First-principles data

## Mg2HgZn2Se5 (I-4m2)
DFT-r2SCAN results
effective mass of electrons: 0.15 m_0

## BeCs2Si (Cmcm)
DFT-HSE06 results
effective mass of electrons: 0.55 m_0